Calculated properties

SCAN gives hexagonal MoTe4V in #187 an electronic DOS in a window of about ±0.4 eV centered on the Fermi energy of 0.202 states/eV per atom, a DOS spin polarization near E_F of 23.13 % and a highest spin moment of any atom of 1.231 μ_B.